| crystal | symmetry | case | theory | remark | result |
|---|---|---|---|---|---|
| clean (110)-oriented RuAl surface | - | Al atom (in C4H10AlO; bonded to O and C, and to 2 Ru of the surface) of reacted AlMe2(OiPr) (split into C4H10AlO (on Al and Ru) and CH3 (on Ru)), adsorbed at an areal density of 1.00/nm² | r²SCAN on r²SCAN+rVV10 geometries | other products may be lower | Al Bader charge (ground state) 2.08 e; atoms-in-molecules (AIM) charge on Al with the core vacancy present and its charge counted 1.37 e; extra electrons in the adsorbate's Bader volumes with the core hole relative to the ground state (overestimate of charge transfer) 1.51 |
| Al on W's site in amorphous WN | - | mean over sites | r2SCAN | a learned potential made the glass | q$_{Bader}$(Al) 2.40 e; Bader volume of Al 4.2 Å^3; magnetic moment of the aluminum atom, m(Al) 0.0 Bohr magnetons; minimum interatomic distance to Al 1.89 angstrom |
| clean (110)-oriented NiAl surface | - | surface Al atom (bonded to 6 Ni and 2 Al, and to N of the adsorbate; 0.2 Å above the adsorbate-free surface's top heavy atom) beside intact adsorbed aniline, adsorbed at an areal density of 1.08/nm² | r²SCAN on r²SCAN+rVV10 geometries | - | Al Bader charge (ground state) 1.72 e; atoms-in-molecules (AIM) charge on Al with the core vacancy present and its charge counted 0.26 e |
| a-Al$_{2}$O$_{3}$ (7.2 F/nm²) | - | surface Al atom (bonded to 2 F and 3 O; 1.5 Å below the surface's top heavy atom) | r²SCAN on r²SCAN+rVV10 geometries | one small patch, and a learned potential made the glass; the surface is metastable, as it has a lower form | Al Bader charge (ground state) 2.52 e; atoms-in-molecules (AIM) charge on Al with the core vacancy present and its charge counted 2.98 e |
| clean (10-10)-oriented AlN surface | - | surface Al atom (bonded to 4 N; 0.8 Å below the surface's top heavy atom; one of 6 alike) | r²SCAN on r²SCAN+rVV10 geometries | - | Al Bader charge (ground state) 2.40 e; atoms-in-molecules (AIM) charge on Al with the core vacancy present and its charge counted 2.71 e |
| (0001) face of beta-Si$_{3}$N$_{4}$ bearing 6.0 NH$_{2}$ and 6.0 NH species per square nanometre | - | Al atom (in CH3AlCl; bonded to C and Cl, and to 3 N of the surface) of the adsorbed product of the step N-H* + AlMe2Cl → N-AlMeCl* + CH4, adsorbed at an areal density of 0.67/nm² | r²SCAN on r²SCAN+rVV10 geometries | the product may have lower forms | Al Bader charge (ground state) 2.38 e; atoms-in-molecules (AIM) charge on Al with the core vacancy present and its charge counted 2.52 e; extra electrons in the adsorbate's Bader volumes with the core hole relative to the ground state (overestimate of charge transfer) 0.47 |
| TaN | P-6m2 | Al migration by the vacancy mechanism, on N's site, paired with a vacancy of N | r2SCAN | - | QTAIM (Bader) net atomic charge of Al at the saddle point 1.51 e; magnetic moment of Al at the transition state 0.05 Bohr magnetons; relaxation volume at the saddle point 15.5 Å^3; nearest aluminum-tantalum distance at the transition state 2.33 angstrom; nearest aluminum-nitrogen distance at the transition state 2.96 angstrom |
| clean CoSi$_{2}$(111) with the surface stacking sequence Si/Co/Si | - | Al atom (in CH3Al; bonded to C, and to 3 Si and 3 Co of the surface) of reacted AlMe3 (split into CH3Al (on Co and Si) and 2 × CH3 (on Si)), adsorbed at an areal density of 0.91/nm² | r²SCAN on r²SCAN+rVV10 geometries | other products may be lower | Al Bader charge (ground state) 2.06 e; atoms-in-molecules (AIM) charge on Al with the core vacancy present and its charge counted 0.84 e; extra electrons in the adsorbate's Bader volumes with the core hole relative to the ground state (overestimate of charge transfer) 2.07 |
| α-cristobalite SiO2(101) with 4.9 single silanols per nm² | - | Al atom (bonded to 4 Cl) of intact adsorbed Al2Cl6, coverage 0.61 per nm² | r²SCAN on r²SCAN+rVV10 geometries | partly dissociated, with a bond stretched by over 18%; at best metastable, as a reacted form is lower | Al Bader charge (ground state) 2.38 e; atoms-in-molecules (AIM) charge on Al with the core vacancy present and its charge counted 2.53 e; extra electrons in the adsorbate's Bader volumes with the core hole relative to the ground state (overestimate of charge transfer) 0.07 |
| extra aluminum atom in a low-density model of amorphous SiO$_{2}$ | - | defect charge +2, energetically preferred site of each cell, arithmetic mean over cells | r2SCAN | the glass is a bond-switching model; charge or spin leaves the guest in some cells | q$_{Bader}$(Al) 2.60 e; net spin moment 1 Bohr magnetons |
| interstitial Al in OH-containing a-SiO$_{2}$ at one OH group per six Si | - | defect charge +3, energetically preferred site of each cell, arithmetic mean over cells | r2SCAN | the glass is a bond-switching model | q$_{Bader}$(Al) 2.61 e; net spin moment 0 Bohr magnetons |
| single Al atom on suspended single-layer 1T-PtSe$_{2}$ with one V_Se in the top face | - | binding site reached from above the sheet | r²SCAN+rVV10 | - | q$_{Bader}$(Al) 2.05 e; atomic moment of aluminum by Hirshfeld analysis 0.03 Bohr magnetons; net spin moment 1 Bohr magnetons; r$_{min}$(Al–Pt) 2.33 angstrom |
| an extra Al atom in hydrogenated amorphous silicon carbonitride (SiCN:H) with 39% H | - | charge +2, mean over cells' lowest sites | r2SCAN | the glass is a bond-switching model; charge or spin leaves the guest in some cells | q$_{Bader}$(Al) 2.29 e; net spin moment 1 Bohr magnetons |
| cubic Ir (iridium) | #225 | vacancy-assisted Al migration, substituting for Ir, as a complex with a vacant Ir site | r2SCAN | - | QTAIM (Bader) net atomic charge of Al at the saddle point 2.30 e; magnetic moment of Al at the transition state 0.0 Bohr magnetons; relaxation volume at the saddle point -3.1 Å^3; nearest aluminum-iridium distance at the transition state 2.42 angstrom |
| clean (111) surface of aluminum | - | surface Al atom (bonded to 9 Al, and to Si of the adsorbate; 0.2 Å above the adsorbate-free surface's top heavy atom) beside reacted SiCl4 (split into Cl3Si (on Al) and Cl (on Al)), adsorbed at an areal density of 0.91/nm² | r²SCAN on r²SCAN+rVV10 geometries | other products may be lower | Al Bader charge (ground state) 0.55 e; atoms-in-molecules (AIM) charge on Al with the core vacancy present and its charge counted -0.98 e |
| TiSi2 | Fddd | Al on Si's site at the stacking fault on (001), with a shift of 1/4[110], axes b < a < c | r2SCAN | - | Bader charge of Al at the site nearest the fault plane 0.98 e; nearest-neighbour distance of Al at the site closest to the fault plane 2.564 angstrom; QTAIM charge of Al at a site remote from the fault 1.00 e; d$_{NN}$(Al) far from the fault 2.552 angstrom; relaxation volume at a bulk-like site far from the fault plane 3.5 Å^3 |
| OH-terminated amorphous HfO$_{2}$ (6.7 OH nm⁻²) | - | Al atom (bonded to 3 Cl, and to O of the surface) of intact adsorbed AlCl3, adsorbed at an areal density of 0.84/nm² | r²SCAN on r²SCAN+rVV10 geometries | one small patch, and a learned potential made the glass; a bond of the surface opens | Al Bader charge (ground state) 2.41 e; atoms-in-molecules (AIM) charge on Al with the core vacancy present and its charge counted 2.65 e; extra electrons in the adsorbate's Bader volumes with the core hole relative to the ground state (overestimate of charge transfer) 0.21 |
| added Al atom in organosilicate glass (SiCOH), methyl-to-silicon ratio 2:3 | - | charge q = +1, average of all cells | r2SCAN | the glass is a bond-switching model | Bader charge of aluminum (Al) at the beginning of the diffusion hop 2.46 e; total magnetic moment in the initial state of migration 0 Bohr magnetons; distance from Al to its nearest atom at the start of migration 1.56 angstrom; network deformation energy of the glass in the initial configuration of the diffusion hop 7.16 eV |
| RuTi | Pm-3m | Al migration by the vacancy mechanism, on Ru's site, paired with a vacancy of Ru | r2SCAN | a structure wasn't relaxed in its final electronic state | aluminum Bader net charge in the minimum-energy state 0.13 e; Al magnetic moment in the lowest-energy configuration 0.0 Bohr magnetons; defect relaxation volume in the ground state -1.2 Å^3; shortest Al-Ti distance in the lowest-energy state 2.69 angstrom; shortest Al-Ru distance in the lowest-energy state 3.01 angstrom |
| tetragonal Mo$_{2}$N (dimolybdenum nitride) | #141 | vacancy-assisted Al migration, substituting for Mo, as a complex with a vacant Mo site | r2SCAN | - | QTAIM (Bader) net atomic charge of Al at the saddle point 1.83 e; magnetic moment of Al at the transition state 0.01 Bohr magnetons; relaxation volume at the saddle point -1.1 Å^3; nearest aluminum-nitrogen distance at the transition state 1.98 angstrom |
| an extra Al atom in amorphous ZrO2 | - | charge +3, mean over cells | r2SCAN | a learned potential made the glass | Bader charge of aluminum (Al) at the beginning of the diffusion hop 2.58 e; total magnetic moment in the initial state of migration 0 Bohr magnetons; distance from Al to its nearest atom at the start of migration 1.79 angstrom; network deformation energy of the glass in the initial configuration of the diffusion hop 5.06 eV |
| Al atom dissolved interstitially in amorphous Si$_{4}$O$_{5}$N$_{2}$ | - | charge q = +1, average of all cells | r2SCAN | a learned potential made the glass | Q$_{Bader}$(Al) at the saddle point of the migration path 1.82 e; total magnetic moment at the transition state of migration 0 Bohr magnetons; nearest-neighbour distance of Al at the migration saddle point 1.91 angstrom; network deformation energy of the glass in the activated state of the diffusion hop 6.40 eV |
| Al atom dissolved interstitially in amorphous La$_{2}$Si$_{2}$O$_{7}$ | - | charge q = +1, average of all cells | r2SCAN | a learned potential made the glass | Bader charge of aluminum (Al) at the beginning of the diffusion hop 1.87 e; total magnetic moment in the initial state of migration 0 Bohr magnetons; distance from Al to its nearest atom at the start of migration 1.81 angstrom; network deformation energy of the glass in the initial configuration of the diffusion hop 5.00 eV |
| one Al atom on free-standing graphene with a single C vacancy | - | where it lands | r²SCAN+rVV10 | - | q$_{Bader}$(Al) 2.22 e; atomic moment of aluminum by Hirshfeld analysis 0.00 Bohr magnetons; net spin moment 0 Bohr magnetons; r$_{min}$(Al–C) 1.84 angstrom |